First-principles data

formula, space group, case, method, remark, result
a-SiO2 with an OH site density of 4.1 sites/nm², -, "reaction O-H* + Ru(PhEt)(Et-chd) → O-Ru(PhEt)(Et-chd·H)* (Ru(PhEt)(Et-chd) = (1-ethyl-1,4-cyclohexadiene)(ethylbenzene)ruthenium), 1.45 nm² surface unit cell", ωB97M-V//r2SCAN+rVV10, not checked against measurements; one patch of a glass that a learned potential made; the slab has a lower form, ΔE_rxn (separated reactants → adsorbed products) -1.54 eV
solid Ru(C5Me5)(S2CNMe2)(CO), -, "molecular solid, P-1, 4 f.u. per primitive cell", r2SCAN-D4//rev-vdW-DF2, the same calculation in rev-vdW-DF2 missed its lab check on differences between like compounds, "sublimation energy excluding zero-point and thermal contributions 123.0 kJ/mol; enthalpy of sublimation at 298 K, estimated as the static sublimation energy minus 2RT 118.1 kJ/mol; D4 term of the sublimation energy excluding zero-point and thermal effects 73.0 kJ/mol"
free-standing (100) slab of polar orthorhombic (Pca21) HfO2 with 6 cation layers, -, "polar axis c, 1×2 cell, bare, doped with 1 La for Hf and 1 interstitial H per 51 Å² cell, dopants in the outermost cation layer", one-shot HSE06 on r2SCAN+rVV10 orbitals and geometries, not checked against measurements; the doped film is only metastable; the k-mesh can miss a band edge, ionization energy (IE) on the side nearer the dopant atoms 7.33 eV; ionization potential on the side away from the dopants 8.45 eV; surface electron affinity on the side of the slab closer to the dopants 1.78 eV; electron affinity Eea of the film face away from the dopants 2.90 eV; theoretical band gap Eg (counting any surface states) 5.5 eV
Ni3Si, Pm-3m, off-center O on Ni's site, r2SCAN + defect scattering theory, not checked against measurements, dρ_0/dc (c → 0) 59.8 μΩ cm per at.%
MoO2Cl2 adsorbed on a freestanding MoS2 monolayer with one S vacancy per 16 top-layer S sites, -, molecularly adsorbed at 0.72 per nm², HSE06-D3//r2SCAN+rVV10, "not checked against measurements; at best metastable, as a reacted form is lower in r2SCAN+rVV10", binding energy to the surface (negative if bound) -0.80 eV
"hydroxylated monoclinic HfO2(-111) surface (2.3 terminal OH/nm², 2.3 bridging OH/nm²)", -, "O atom (bonded to C, and to Hf of the surface; O-C 1.17 Å, O-surface Hf 2.52 Å; one of 2 alike) of intact adsorbed Mo(CO)6, 0.76 nm⁻² coverage", PBEsol ΔSCF on r2SCAN+rVV10 geometries, "its lab check passed, but had no case like this; a bond of the surface opens", "O 1s binding energy (referenced to the vacuum level of the adsorbate-free surface, calibrated to one measured line) 538.17 eV; O 1s binding energy shift relative to the substrate peak 2.83 eV"
the reaction MoO2(NH)Br* → MoO2Br* + NH* on Mo/N-terminated β-Mo2N(001), -, -, RPBE//rev-vdW-DF2, the program warned about an electronic state, activation energy (Ea) relative to the adsorbed reactant state 1.06 eV
a-InGaZnO4, -, "O atom (bonded to 3 In and 1 Zn; 2.62 Å from the defect) at an O vacancy holding two H (charge 0; as two H on metals; the missing O was bonded to 3 In and 1 Ga; nearest metals Ga at 1.7 Å, In at 2.1 Å, In at 2.3 Å, In at 2.6 Å and Zn at 3.4 Å)", LAK on r2SCAN geometries, "such values missed their lab check; a learned potential made the glass; the sign means little, as η is near 1", electric quadrupole coupling constant C_Q of the O-17 nucleus -1.64 MHz
bare (0001) face of ruthenium, -, "tricarbonyl(trimethylenemethane)ruthenium adsorbed on a full inhibitor layer of butylamine (bound by BuNH2 → C4H10N* + ½ H2; 2.5 per nm²), less one molecule per cell,, 1.57 nm² surface unit cell", transition-state theory on r2SCAN+rVV10, not checked against measurements; with estimated vibrations, Arrhenius activation energy of molecular desorption at 250 °C 4.01 eV; log10 of the frequency factor for molecular desorption in s⁻¹ at 250 °C 18.2; log10 of the molecular desorption rate constant in s⁻¹ at 150 °C -29.6; log10 of the molecular desorption rate constant in s⁻¹ at 250 °C -20.5; log10 of the molecular desorption rate constant in s⁻¹ at 350 °C -14.3
reaction H2O + SiF3(OGe(OH)3) → SiF3(OH) + Ge(OH)4 in aqueous solution, -, "undissociated species, c = 1 mol/L, pure H2O as implicit solvent only", r2SCAN-D4/SMD//B3LYP-D4, checked against only a few measurements, ΔG of reaction (25 °C) -5.0 kJ/mol
Σ43 (335)[1-10] symmetric tilt grain boundary in bcc Ta, -, -, GGA-PBEsol, the same calculation in r2SCAN missed its lab check; a lower structure may exist; may depend on the cell's size, γGB 0.976 J/m^2
amorphous In-Ga-Zn oxide (In:Ga:Zn = 5:1:6), -, "In atom (bonded to 4 O and 1 H; to 6 O without the defect; 2.00 Å from the defect) at an O vacancy holding one H (charge -1; as H on metal; the missing O was bonded to 4 In; nearest metals In at 1.7 Å, In at 2.2 Å, In at 2.3 Å, In at 2.6 Å and In at 3.7 Å)", HSE06 on r2SCAN geometries, "such values missed their lab check, which had only other elements; a learned potential made the glass; it may ionize in a larger cell; metals trap two of the electrons, and in HSE06 such forms are almost never as stable as charge +1", C_Q(¹¹⁵In) -306 MHz